First-principles data

| Crystal | Space group | Theory | Remark | Result |
|---|---|---|---|---|
| Na2SnCl6 | Pnnm | hybrid DFT (HSE06) | - | calculated band gap 4.42 eV |
| orthorhombic Rb2Te3(111) slab | Pnma | r2SCAN+rVV10 | - | surface energy 0.27 J m⁻² |
| orthorhombic CuMg2GaS4 | Pmn2_1 | B3LYP | without LO-TO splitting | highest phonon wavenumber at q = 0 (without LO–TO splitting) 364 cm⁻¹ |
| hexagonal GdMgIn | P-62m | DFT (r2SCAN) | - | V/N 25.9 Å³ per atom |